r2SCAN predicts that the neutral Ru vacancy (VRu) (12-fold site) in Hf<sub>4</sub>Ru<sub>7</sub>Ge<sub>6</sub> in No. 229 (supercell size: 34 atoms, reference: pure elements) has a formation energy of 1.9 eV.
HSE06 predicts that neutral interstitial C (C<sub>i</sub>) in Sc<sub>2</sub>HfN<sub>3</sub> in No. 164 (supercell size: 24 atoms, reference: pure elements) (remark: doubtful: it includes the strain energy of another functional's geometry) has a formation energy of 5.3 eV.
PET-OMAD-S (machine-learned potential) gives the neutral Se vacancy (VSe) (4-fold site) in KCu<sub>3</sub>Se<sub>2</sub> in No. 12 (supercell size: 36 atoms, reference: pure elements) a formation energy of 2.1 eV.
r2SCAN+SOC predicts that a neutral F vacancy (2-fold site) in K2NaCdF6 in I4/m (30-atom cell, from the pure elements) has a formation energy of 0.8 eV.
PBEsol predicts that the neutral Te vacancy (VTe) (site 2 of 3) in ordered ZnS<sub>0.25</sub>Te<sub>0.75</sub> in No. 1 (supercell size: 32 atoms, reference: pure elements) has a formation energy of 3.0 eV.
PBEsol gives neutral Ga on the As site (GaAs) (site 6 of 6) in GaAl<sub>6</sub>As<sub>6</sub>Sb in No. 160 (supercell size: 42 atoms, reference: pure elements) (remark: doubtful) a formation energy of 2.6 eV.
PBEsol predicts that the neutral Sc vacancy (VSc) in ScTiNi<sub>4</sub>Ga<sub>2</sub> in No. 187 (supercell size: 32 atoms, reference: pure elements) has a formation energy of 4.3 eV.
HSE06 gives the neutral Zr vacancy (VZr) (site 1 of 3) in Hf<sub>2</sub>Zr<sub>4</sub>CN<sub>5</sub> in No. 47 (supercell size: 48 atoms, reference: pure elements) (remark: doubtful: it includes the strain energy of another functional's geometry) a formation energy of 4.3 eV.
PBEsol gives a neutral He interstitial in LaBSiO5 in P31 (24-atom cell, from the pure elements) a formation energy of 0.9 eV.
r2SCAN predicts that the neutral Zn vacancy (VZn) (site 3 of 3) in MgZn<sub>5</sub>O<sub>6</sub> in No. 3 (supercell size: 24 atoms, reference: pure elements) has a formation energy of 6.0 eV.
HSE06 predicts that neutral interstitial F (F<sub>i</sub>) in MgCd<sub>2</sub>Zn<sub>3</sub>S<sub>6</sub> in No. 8 (supercell size: 36 atoms, reference: pure elements) (remark: doubtful: it includes the strain energy of another functional's geometry) has a formation energy of -1.4 eV.
PBEsol gives the neutral Nb vacancy (VNb) (site 2 of 3) in CaNb<sub>3</sub>O<sub>8</sub> in No. 8 (supercell size: 36 atoms, reference: pure elements) a formation energy of 8.2 eV.